Simulation summary

We ran HISS on neutral interstitial B (B(i)) in tetragonal Ba2 Ga1 In3 Mg4 in P-4m2 (30-atom cell) and found that its density of states within about 0.4 eV of the Fermi level is 0.455 states/eV per atom. We ran HSE06 on an As-for-P substitution (As(P)) in trigonal Ga1 H1 K1 P1 in P3m1 (1 in 9) and found that its lattice constant a is 3.941 Å, its lattice constant c is 6.053 Å, its mean distance from the doped site to its 3 nearest neighbours is 2.470 Å and its change in volume per atom is 0.771 %. When a slab cut parallel to the (001) plane of Ca1 Cr1 O3 (about 8 Å thick, with Se for the outermost O) is calculated with HSE06, the largest spin moment on one atom is 2.487 μB. When monoclinic As4 Fe1 in C2/m is calculated with r2SCAN (remark: doubtful: it includes the strain energy of another functional's geometry), the formation energy is -0.07 eV per atom. We ran r2SCAN on monoclinic Au1 Br5 La4 in C2/m and found that its formation energy is -1.83 eV per atom. We ran mBEEF on a Bi-for-Sb substitution (Bi(Sb)) in α-MgAgSb (1 in 8) and found that its density of states within about 0.4 eV of the Fermi level is 0.109 states/eV per atom. We ran PBEsol on triclinic Ag1 Cu1 Ni2 Pd2 in P-1 and found that its lattice constant a is 3.835 Å, its lattice constant b is 4.470 Å, its lattice constant c is 5.213 Å, its density is 10.65 g/cm³, its mean distance to the nearest neighbour is 2.600 Å and its mean distance from Pd to its 12 nearest neighbours is 2.643 Å. When orthorhombic Ag3 In1 Mg2(010) in Cmmm (20.8 Å film) is calculated with HSE06, the calculated band gap is 0.00 eV. We ran HSE06 on trigonal Pb2 Sr1 Te3(11-20) in P-3m1 (11.5 Å film) and found that its mean distance to the nearest neighbour is 3.159 Å, its distance between the film's outermost nuclei is 9.364 Å and its shortest distance between two atoms is 3.065 Å. We ran DSH on a Mo-for-vanadium substitution (Mo(V)) (5-fold site) in triclinic Ba2 O7 V2 in P-1 (1 in 8) (remark: doubtful) and found that its calculated widest gap near the Fermi level is 4.048 eV. When Sr5SSe4 in I4/mmm is calculated with LDA, the calculated smallest direct gap is 2.090 eV. We ran MGGAC on orthorhombic Cd1 Te1(001) in Pnma (7.7 Å film) (remark: doubtful: the cells may differ in a second way, such as a distortion that only some of them made, so their differences needn't come from the stated change) and found that its electron affinity is 3.72 eV. Measurements on Cd1 Te1 (F-43m) find an electron affinity of 4.28 eV (p-type). We ran HSE06 on Hg substituting for In in Zn2InPN4 in Pmn21 (1 in 4) and found that its calculated widest gap near the Fermi level is 1.690 eV, its calculated gap between filled and empty levels is 0.656 eV, its net spin moment of the cell is 1 μB and its largest spin moment on one atom is 0.483 μB. When a Nb-for-Ti substitution (Nb(Ti)) in monoclinic Se2 Ti1 in C2/m (1 in 12) is calculated with r2SCAN+D3(BJ), the substitution energy is 1.11 eV. We ran LDA on monoclinic Ga2 Hg1 Se2(010) in C2/m (9.3 Å film) (remark: doubtful: it includes the strain energy of another functional's geometry) and found that its surface energy is 0.58 J/m². We ran optB88-vdW on a neutral Si interstitial in Sn4Ge3Si5 in Pm (24-atom cell) and found that its calculated gap between filled and empty levels is 0.000 eV. When tetragonal Ni4 P2 Sr1 in P42/mnm is calculated with PET-OMat-S (machine-learned potential) (remark: without LO-TO splitting), the highest zone-center phonon is 346 cm⁻¹. When tetragonal Ag2 Be1 Se4 Sn1(100) in I-4 (8.8 Å film) is calculated with N12-SX, the calculated smallest direct gap is 1.734 eV. When wurtsalt ZnZrN2(11-20) (8.2 Å film) is calculated with HSE06, the mean distance to the nearest neighbour is 1.970 Å, the distance between the film's outermost nuclei is 6.912 Å and the shortest distance between two atoms is 1.848 Å. We ran r2SCAN on orthorhombic Mo1 Nb1 W2(010) in Immm (4.5 Å film) and found that its surface energy is 3.08 J/m². When trigonal Ni3 Ti1 Zn2 in P-3m1 is calculated with HSE06, the formation energy is -0.32 eV per atom. We ran PBEsol+DMFT on rhombohedral Co1 K4 P2 in R-3m and found that its largest lasting moment of a d shell in the paramagnet is 1.901 μB and its largest instantaneous moment of a d shell is 2.034 μB. When an As-for-Mg substitution (As(Mg)) in cubic Mg1 O2 in Pa-3 (1 in 16) is calculated with rev-vdW-DF2 (remark: doubtful: it includes the strain energy of another functional's geometry), the substitution energy is 6.59 eV. When trigonal As1 Ba3 Bi1 S8 in P3m1 is calculated with MS1, the hole mass (harmonic mean over directions) is 1.019 m_e.